Task: estimate the result of a mean-field microkinetic model on optB88-vdW//rev-vdW-DF2 (worse than guessing on published processes) for thermal ALD of HfN on Hf/N-terminated HfN(100) from Hf(N(CH3)2)4, then H2, then NH3 (doses: 10 Pa for 2 s then 100 Pa for 10 s then 100 Pa for 10 s, with 5 s purges) (remark: this model missed its lab check; the model lacks some of a nitride's states, so a lack of growth may be false; growth from the precursor alone may be false; the model has no sink for the precursor's carbon, so any that stays limits growth; self-limited growth, off the film's composition, with solid C favoured).
Answer: net Hf GPC at 300 °C 1.4 atoms/nm² and net N GPC at 300 °C 1.9 atoms/nm²